Within r2SCAN, AlCaInS4 (Cmcm, No. 63) is found to have a Ca a-axis RMS displacement at 298 K of 0.120 Å, an rms displacement u_rms of Ca along [010] at T = 298 K of 0.110 Å, a root-mean-square displacement of calcium along the c axis at 298 K of 0.105 Å, an In a-axis RMS displacement at 298 K of 0.134 Å, an rms displacement u_rms of In along [010] at T = 298 K of 0.101 Å and a root-mean-square displacement of indium along the c axis at 298 K of 0.112 Å.

Within r2SCAN, Gd4O12Zr3 (P-1, No. 2) is found to have an O a-axis RMS displacement at 298 K of 0.075 Å, an rms displacement u_rms of O along [010] at T = 298 K of 0.076 Å and a root-mean-square displacement of oxygen along the c axis at 298 K of 0.083 Å.

AsRhV (Pnma, No. 62) was studied in r2SCAN, where its As a-axis RMS displacement at 298 K equals 0.066 Å, its rms displacement u_rms of As along [010] at T = 298 K equals 0.062 Å and its root-mean-square displacement of arsenic along the c axis at 298 K equals 0.061 Å.

Sr2Ir(OH)8 (P21/c) was studied in r2SCAN, where its O a-axis RMS displacement at 298 K equals 0.102 Å, its rms displacement u_rms of O along [010] at T = 298 K equals 0.106 Å, its root-mean-square displacement of oxygen along the c axis at 298 K equals 0.107 Å, its H a-axis RMS displacement at 298 K equals 0.152 Å, its rms displacement u_rms of H along [010] at T = 298 K equals 0.169 Å and its root-mean-square displacement of hydrogen along the c axis at 298 K equals 0.165 Å.

Within r2SCAN, C6CoN6NaRb2 (P21/c, No. 14) is found to have a Rb a-axis RMS displacement at 298 K of 0.188 Å, an rms displacement u_rms of Rb along [010] at T = 298 K of 0.171 Å, a root-mean-square displacement of rubidium along the c axis at 298 K of 0.198 Å, a Na a-axis RMS displacement at 298 K of 0.151 Å, an rms displacement u_rms of Na along [010] at T = 298 K of 0.144 Å and a root-mean-square displacement of sodium along the c axis at 298 K of 0.146 Å.

CaMgP2Sr (Cmc21, No. 36) was studied in r2SCAN+rVV10, where its Mg a-axis RMS displacement at 298 K equals 0.086 Å, its rms displacement u_rms of Mg along [010] at T = 298 K equals 0.093 Å, its root-mean-square displacement of magnesium along the c axis at 298 K equals 0.107 Å, its P a-axis RMS displacement at 298 K equals 0.082 Å, its rms displacement u_rms of P along [010] at T = 298 K equals 0.089 Å and its root-mean-square displacement of phosphorus along the c axis at 298 K equals 0.105 Å.

Within r2SCAN+rVV10, As2PtRb2 (Cmcm, No. 63) is found to have an As a-axis RMS displacement at 298 K of 0.136 Å, an rms displacement u_rms of As along [010] at T = 298 K of 0.143 Å and a root-mean-square displacement of arsenic along the c axis at 298 K of 0.134 Å.

BaSi2O5 (Pnma) was studied in r2SCAN, where its Ba a-axis RMS displacement at 298 K equals 0.138 Å, its rms displacement u_rms of Ba along [010] at T = 298 K equals 0.122 Å, its root-mean-square displacement of barium along the c axis at 298 K equals 0.105 Å, its Si a-axis RMS displacement at 298 K equals 0.090 Å, its rms displacement u_rms of Si along [010] at T = 298 K equals 0.101 Å and its root-mean-square displacement of silicon along the c axis at 298 K equals 0.107 Å.